Computed values

Compound & Symmetry & System & Method & Adhesion work on the Ag(111) surface (r2SCAN meta-GGA) [J m-2] \\
\hline
monoclinic Bi1 La1 O12 Ta2 Y2 & P2/c, monoclinic & - & r²SCAN & 0.66 \\
monoclinic Bi1 Ca2 O6 Sc1 & P2$_{1}$/c, monoclinic & partner: Ag(111), face: (1 0 0) & r²SCAN & 1.21 \\